First-principles data

[r²SCAN] non-crystalline In-Zn oxide of metal composition In:Zn = 1:1, O atom (neighbours Zn at 2.00 Å (which has 4 O), In at 2.05 Å (3 O), In at 2.18 Å (6 O), In at 2.26 Å (6 O); 3.74 Å from the defect) at an O vacancy holding one H (charge 0; as H on metal; the missing O was bonded to 2 In and 1 Zn; nearest metals Zn at 1.9 Å, In at 2.1 Å, In at 2.9 Å, In at 3.2 Å and In at 3.4 Å) (remark: not checked against measurements; a learned potential made the glass; it may ionize in a larger cell; this form is never the stable one in HSE06): oxygen-17 isotropic hyperfine coupling (HFC) = -37.9 MHz, principal value of A(¹⁷O) with the smallest magnitude = -29.1 MHz, intermediate-magnitude principal value of the ¹⁷O hyperfine tensor = -29.8 MHz, largest-magnitude ¹⁷O A-tensor principal component = -54.9 MHz
[HSE06 on r2SCAN geometries] In-Ga-Zn oxide (amorphous, 1:1:2 metal atomic ratio), O atom (neighbours Ga at 1.81 Å (which has 4 O), Zn at 1.95 Å (4 O), In at 2.06 Å (4 O); 2.77 Å from the defect) at an O vacancy with one H 3.1 Å away (charge 0; as H on metal; the missing O was bonded to 2 Ga and 1 Zn; the metals nearest to the vacant site are In at 1.9 Å, Zn at 2.2 Å, Ga at 2.7 Å, In at 3.0 Å and Ga at 3.1 Å) (remark: not checked against measurements; a learned potential made the glass; it may ionize in a larger cell; this form is never the stable one in HSE06): oxygen-17 isotropic hyperfine coupling (HFC) = -70.4 MHz, principal value of A(¹⁷O) with the smallest magnitude = -56.1 MHz, intermediate-magnitude principal value of the ¹⁷O hyperfine tensor = -56.4 MHz, largest-magnitude ¹⁷O A-tensor principal component = -98.8 MHz
[LAK on r2SCAN geometries] In-Ga-Zn oxide (amorphous, 4:2:3 metal atomic ratio), O atom (neighbours In at 2.07 Å (which has 5 O), In at 2.11 Å (6 O), In at 2.11 Å (4 O); 3.25 Å from the defect) at an O vacancy holding one H (charge 0; as H on metal; the missing O was bonded to 3 In; nearest metals In at 2.0 Å, In at 2.0 Å, In at 2.3 Å, Zn at 2.8 Å and Zn at 3.0 Å) (remark: not checked against measurements; a learned potential made the glass; it may ionize in a larger cell; this form is never the stable one in HSE06): oxygen-17 isotropic hyperfine coupling (HFC) = -58.6 MHz, principal value of A(¹⁷O) with the smallest magnitude = -50.5 MHz, intermediate-magnitude principal value of the ¹⁷O hyperfine tensor = -50.6 MHz, largest-magnitude ¹⁷O A-tensor principal component = -74.6 MHz
[r²SCAN] amorphous In-Ga-Zn oxide (In:Ga:Zn = 1:3:6), O atom (neighbours Ga at 1.85 Å (which has 3 O), Zn at 2.02 Å (6 O), Zn at 2.17 Å (4 O), In at 2.25 Å (5 O); 2.42 Å from the defect) at an O vacancy with one H 2.8 Å away (charge 0; as H on metal; the missing O was bonded to 2 In, 1 Ga and 1 Zn; the metals nearest to the vacant site are In at 1.2 Å, Zn at 1.9 Å, Ga at 2.5 Å, In at 3.2 Å and Zn at 3.4 Å) (remark: not checked against measurements; a learned potential made the glass; it may ionize in a larger cell; this form is never the stable one in HSE06): oxygen-17 isotropic hyperfine coupling (HFC) = -46.6 MHz, principal value of A(¹⁷O) with the smallest magnitude = -39.6 MHz, intermediate-magnitude principal value of the ¹⁷O hyperfine tensor = -39.7 MHz, largest-magnitude ¹⁷O A-tensor principal component = -60.6 MHz
[HSE06 on r2SCAN geometries] amorphous Ga-Zn oxide (Ga:Zn = 2:1), O atom (neighbours Ga at 1.81 Å (which has 4 O), Zn at 1.94 Å (4 O), Zn at 1.96 Å (3 O); 2.27 Å from the defect) at an O vacancy (charge +1; the missing O was bonded to 2 Ga and 2 Zn; nearest metals Zn at 1.8 Å, Zn at 1.8 Å, Ga at 2.1 Å, Ga at 2.4 Å and Ga at 3.5 Å) (remark: not checked against measurements; a learned potential made the glass; this form is never the stable one in HSE06): oxygen-17 isotropic hyperfine coupling (HFC) = -83.0 MHz, principal value of A(¹⁷O) with the smallest magnitude = -73.0 MHz, intermediate-magnitude principal value of the ¹⁷O hyperfine tensor = -74.0 MHz, largest-magnitude ¹⁷O A-tensor principal component = -102 MHz
[HSE06 on r2SCAN geometries] amorphous In-Ga-Zn oxide (In:Ga:Zn = 5:1:6), O atom (neighbours In at 2.12 Å (which has 4 O), In at 2.26 Å (4 O), In at 2.30 Å (6 O), In at 2.43 Å (6 O); 2.53 Å from the defect) at an O vacancy holding one H (charge 0; as H on metal; the missing O was bonded to 2 In and 2 Zn; nearest metals Zn at 1.9 Å, In at 2.0 Å, In at 2.0 Å, Zn at 2.3 Å and Zn at 3.1 Å) (remark: not checked against measurements; a learned potential made the glass; it may ionize in a larger cell; this form is never the stable one in HSE06): oxygen-17 isotropic hyperfine coupling (HFC) = -40.9 MHz, principal value of A(¹⁷O) with the smallest magnitude = -29.3 MHz, intermediate-magnitude principal value of the ¹⁷O hyperfine tensor = -29.6 MHz, largest-magnitude ¹⁷O A-tensor principal component = -63.9 MHz